| Crystal | Symmetry | Functional | Result |
|---|---|---|---|
| K2GeSi3O9 | P63/m | hybrid DFT (HSE06) | theoretical smallest direct gap 6.64 eV |
| Ca2RhBN2 | P4/mmm | DFT (r2SCAN) | V/N 14.2 Å³/atom |